We ran PBE on ordered Na2S0.5Se0.5 in Amm2, #38 and found that its formation energy is -0.97 eV per atom.

We ran SevenNet-l3i5 (machine-learned potential) on Al2Ga2InP5 in Imm2, #44 and found that its formation energy is -0.47 eV per atom.

We ran PBE on TiZrNb2O8 in P-42m, #111 and found that its formation energy is -2.80 eV per atom.

When TiNi4SiO8 in F-43m, #216 is calculated with r2SCAN, the formation energy is -2.02 eV per atom.